Crystal, Symmetry, Case, Functional, Result
trigonal BiAuS2, P3_121, (0001) surface, the study of adsorption in HSE06+D4 (starting from r²SCAN+rVV10's structures), adsorption energy of O by HSE06+D4 1.70 eV; adsorption energy of S by HSE06+D4 0.37 eV; adsorption energy of O less that of S by HSE06+D4 1.33 eV
monoclinic RbTaNb2O8, C2/c, -, r²SCAN+rVV10, energy of formation -2.90 eV per atom
monoclinic Tl3CdICl4, C2/m, (10-1) surface, r²SCAN+rVV10, surface energy 0.23 J/m²
La2Pd2Se, P-3m1, -, r²SCAN, net moment 0.00 μB per atom
KAl3Si2F18, P-3m1, -, r²SCAN, density 2.30 g/cm³; energy above competing phases 37 meV/atom; cohesive energy 5.13 eV/atom
tetragonal FeCoNi2, P4/mmm, (001) surface, r²SCAN, surface energy 2.62 J/m²
hexagonal MgPtGe, P-62m, (11-21) surface, r²SCAN, surface energy 0.98 J/m²
triclinic CoNi7Si8, P-1, (-111) surface, the study of adsorption in HSE06+D4 (starting from r²SCAN's structures), adsorption energy of O by HSE06+D4 -1.66 eV